Calculated properties

compound, symmetry, system, method, remark, result
(1 1 0) tetragonal ordered Ta2W0.5Mo2.5 surface, "P4/mmm, #123", film 6.8 angstroms in thickness, DFT-HSE06, doubtful: it includes the strain energy of another functional's geometry, surface energy 3.3 J/m^2
rhombohedral GaAl3Sb3As, "R3m, #160", "Ga-site Pb (Pb_Ga), substitution level 1/4", mBJ, -, computed largest eigenvalue gap in the neighborhood of the Fermi level 0.447 eV; computed highest occupied to lowest unoccupied eigenvalue gap 0.000 eV
(1 0 0) monoclinic CoCuBaF6 surface, "C2, #5", film 5.6 angstroms in thickness, DFT-PBEsol, -, average nearest-neighbor distance 1.959 Å; z_max − z_min of the slab's atomic positions 4.559 Å; minimum distance between any two atoms 1.837 Å
(11-20) rhombohedral Cu5AgNi surface, "R3m, #160", film 5.2 angstroms in thickness, MACE-MPA-0 (machine-learned potential), -, surface energy 1.3 J/m^2
monoclinic Al4InAs3Sb2, "Cm, #8", -, sX-LDA, -, computed largest eigenvalue gap in the neighborhood of the Fermi level 1.353 eV; computed highest occupied to lowest unoccupied eigenvalue gap 1.353 eV
orthorhombic ordered K0.5Li0.5Br, "Cmcm, #63", -, PET-MAD-S 1.6 (machine-learned potential), -, V/N 30 Å3/atom
NbNi3, P63/mmc, -, DFT-PBEsol, -, stiffness matrix element C33 408.8 GPa; stiffness matrix element C44 73.51 GPa; maximum zone-centre phonon frequency ω_max of the modelled cell 271.3 1/cm; polycrystalline Poisson's ratio ν (Hill average) 0.310; longitudinal wave speed c_L in a polycrystal 6.291 km s⁻¹; transverse elastic wave velocity in the polycrystal 3.300 km s⁻¹
orthorhombic Pb4Si4Ge5C3, "Imm2, #44", -, DFT-PBEsol, -, V/N 21 Å3/atom
orthorhombic HMnNiO3, "Cmc2_1, #36", "Mn-site Ag (Ag_Mn), substitution level 1/4", r²SCAN+rVV10, -, computed highest occupied to lowest unoccupied eigenvalue gap 0.234 eV
(0 0 1) orthorhombic Mo2W3Nb surface, "Imma, #74", film 9.0 angstroms in thickness, optB88-vdW, -, work function φ 4.8 eV
VNiSi, Pnma, "(010) surface, 3.5 Å film", PBEsol+SOC, -, surface energy 2.6 J/m^2
orthorhombic Al2AuTi3, "Cmmm, #65", -, PET-MAD-S 1.6 (machine-learned potential), without LO-TO splitting, top zone-centre optical mode 338 1/cm
Mg2CuAlSe4, I-42m, "Zn substituting for Mg, 1 in 8", DFT-r2SCAN, -, "lattice parameter along the a axis 5.751 Å; c-axis length 11.43 Å; doped-site bond distance d_avg, averaged over the 4 nearest neighbours 2.468 Å; atomic volume change ΔΩ/Ω_0 -0.910 %"
(11-20) trigonal RhTaBaO6 surface, "P312, #149", film 5.3 angstroms in thickness, DFT-r2SCAN, -, magnetic moment 0.0 μB/atom
NbW2, P-3m1, "(10-10) surface, 15.6 Å film", DFT-PBEsol, -, work function φ 4.3 eV
tetragonal Nb5Ba2O9, "P4/mmm, #123", -, PBEsol+DMFT, -, highest long-lived on-site d-electron moment in the paramagnetic (PM) phase 0.151 Bohr magnetons; maximum short-time (τ = 0) d-shell moment 1.551 Bohr magnetons